Simulation summary

Rb2In2Se3S (space group Pm) by HSE06 -> average volume per atom 28 Å³/atom
AgCuIn2Te4 (space group I-42m), Cd_Ag, 1 in 4 by LDA (remark: doubtful: it includes the strain energy of another functional's geometry) -> substitution energy 0.0 eV
Ti3Rh6Sn2Ge (space group Immm) by r²SCAN -> mean separation ⟨d⟩ between germanium and its 12 closest neighbors 2.712 Å
TaWSSe3 (space group P-6m2), Vac_Se[0] (site 3 of 3), 36-atom cell by OFR2 -> density of electronic states g(E) within roughly 0.4 eV on either side of the Fermi level 0.432 states/eV per atom
Ba2YInAg2S2Se4 (space group C2/m) by HSE06 -> average volume per atom 26 Å³/atom
Ba3SrNb2O9 (space group P-3m1), Cs substituting for Ba (12-fold site), 1 in 9 by BEEF-vdW -> total spin moment ms of the cell 0.999 μ_B, maximum atom-resolved spin moment 0.113 μ_B
Cs2TaBr2I4 (space group C2/m) by HSE06 (remark: doubtful: it includes the strain energy of another functional's geometry) -> E_f -1.2 eV/atom
Sr4CaTe5 (space group I4/mmm), (110) surface, 13.1 Å film by PBEsol -> electron affinity 2.9 eV
ZrPd14Bi (space group P4/mmm), neutral Pd vacancy (site 4 of 5), 32-atom cell by HSE06 -> density of electronic states g(E) within roughly 0.4 eV on either side of the Fermi level 0.571 states/eV per atom
Fe13Co2Pt (space group P4/mmm), Ni substituting for Fe (site 4 of 4), 3.85% Ni by PBEsol+DMFT -> maximum dynamically screened moment of a d shell in the paramagnetic state 2.276 μ_B, max. instantaneous d moment 2.604 μ_B
Hf2Ti4In3 (space group C2/m) by HSE06 -> theoretical band gap 0.0 eV
La3Pt2Si4 (space group C2/m), La_Pt[0], 27-atom cell, from the pure elements by HSE06 (remark: doubtful: it includes the strain energy of another functional's geometry) -> E_f 4.1 eV